Simulation summary

| Compound | Symmetry | System | Functional | Remark | Result | expt. |
|---|---|---|---|---|---|---|
| Y2ScInN4 | I4/mmm | (100) surface, 4.8 Å film | DFT (PBE) | - | mean nearest-neighbour (NN) spacing 2.234 Å; distance between the top and bottom atomic planes of the slab 2.500 Å; shortest nearest-neighbor distance 2.109 Å | - |
| half-Heusler ScNiSb | - | neutral missing Sb atom, 48 atoms per supercell | DFT (r2SCAN) | - | net spin magnetic moment per cell 1 μ_B; highest spin moment of any atom 0.054 μ_B | - |
| SnS2 | No. 227 | (0 0 1) face, film thickness 7.8 Å | HSE06@PBE | - | calculated minimum direct band gap 1.935 eV | bulk SnS2 (CdI2 type (C6), P-3m1): smallest direct gap = 2.88 eV (direct transition, optical absorption) |
| Ta2WMo2 | No. 12 | (1 0 0) face, film thickness 13.1 Å | DFT (PBE) | - | mean nearest-neighbour (NN) spacing 2.664 Å; distance between the top and bottom atomic planes of the slab 11.42 Å; shortest nearest-neighbor distance 2.555 Å | - |
| Hf2PtNiGe2 | No. 115 | neutral Ni antisite on the Pt site, 24-atom supercell, referenced to the pure elements | DFT (PBE) | - | energy of formation 0.76 eV | - |
| Al5InGa2P6As2 | No. 1 | neutral As antisite on the P site (site 6 of 6), 32 atoms per supercell | HSE06@PBE | - | calculated maximum bandgap in the neighbourhood of the Fermi energy 2.233 eV; calculated HOMO-LUMO energy gap ΔEHL 2.233 eV | - |
| NaLiCa2H2Si2O8 | No. 1 | - | DFT (PBEsol) | - | crystal density 2.750 g/cm^3; mean nearest-neighbour (NN) spacing 1.610 Å; lattice parameter a 5.344 Å; b-axis length 5.368 Å; lattice parameter c 6.905 Å; Na–neighbour distance averaged over the 6 closest atoms 2.438 Å | - |
| CoNiGeSi | No. 4 | (0 0 1) face, film thickness 9.2 Å | DFT (PBEsol) | - | calculated band gap 0.00 eV | - |
| NbAlN2 | P-3m1 | - | MACE-MPA-0 (machine-learned potential) | - | formation energy -1.01 eV/atom | - |
| Nb2CN | Imm2 | - | DFT (PBE) | - | cell volume per atom 11.2 Å³/atom | - |
| Sn2SSe3 | Pm | sheet, 1 layer | PBEsol+D3 | doubtful | E_vac − E_CBM 5.27 eV | - |
| wurtzite MgTe | - | (11-20) face, film thickness 6.8 Å | HSE06@PBE | - | calculated band gap 3.46 eV | bulk MgTe (β, wurtzite, P63mc): band gap = 3.49 eV (direct) |
| In | No. 194 | (10-10) face, film thickness 8.7 Å | PBE+D3 | - | surface formation energy 0.47 J m-2 | In (I4/mmm): mean surface energy = 0.674 J/m² (high temperature, near melting point) |
| Li4GeSiS6 | No. 8 | (0 1 0) face, film thickness 11.8 Å | PBE+D3 | - | E_vac − E_CBM 3.64 eV | - |
| MgZr3Si4 | No. 44 | - | DFT (PBE) | - | calculated band gap 0.00 eV | - |
| In3GaSe3S | Cm | - | r²SCAN+D4 | - | hole effective mass mh* harmonically averaged over directions 0.296 m_0 | - |
| PbSi5Ge4C2 | No. 8 | - | DFT (LDA) | - | electronic density of states near the Fermi level (within about 0.4 eV) 0.123 states/eV per atom | - |
| RuNi | No. 123 | (1 1 0) face, film thickness 7.3 Å | DFT (r2SCAN) | - | surface formation energy 2.81 J m-2 | - |
| Ni | Fm-3m | - | WC | - | net spin moment 0.64 μB/atom | saturation moment per atom = 0.61 μB (fcc) |
| Cs2ReCl6 | No. 225 | Te substituting for Cl, 1/24 substitution | DFT (LDA) | doubtful: it includes the strain energy of another functional's geometry | ΔE_sub 2.83 eV | - |
| ScIn3O6 | No. 8 | - | DFT (LDA) | - | cell volume per atom 12.6 Å³/atom | - |
| In5Al3P3Sb5 | Pm | - | r²SCAN0 | - | calculated band gap 1.31 eV | - |
| rutile-type NiF2 | - | neutral missing F atom, 24 atoms per supercell | LDA+U | - | net spin magnetic moment per cell 0.984 μ_B; highest spin moment of any atom 1.827 μ_B | - |
| Pb2SeTe | No. 166 | (11-20) face, film thickness 8.9 Å | DFT (LDA) | - | surface formation energy 0.46 J m-2 | - |